{"compound": "amorphous SiO2 with a surface OH density of 4.1 nm⁻²", "system": "reaction O-H* + (O)2Ta(NMe2)3* → (O)3Ta(NMe2)2* + HNMe2 (later ligand exchange; following O-H* + Ta(NMe2)5 → O-Ta(NMe2)4* + HNMe2 and then O-H* + O-Ta(NMe2)4* → (O)2Ta(NMe2)3* + HNMe2; the grafted Ta is bonded to two O of the surface), 1.45 nm² supercell", "method": "transition-state theory on RPBE//r2SCAN+rVV10", "remark": "r2SCAN+rVV10 missed its lab check on barriers; a higher saddle may lie on the way; one patch of a glass that a learned potential made", "common logarithm of the barrier-crossing rate coefficient in s⁻¹ at 100 °C": 5.5, "common logarithm of the barrier-crossing rate coefficient in s⁻¹ at 200 °C": 7.1, "common logarithm of the barrier-crossing rate coefficient in s⁻¹ at 300 °C": 8.1, "common logarithm of the barrier-crossing rate coefficient in s⁻¹ at 400 °C": 8.8}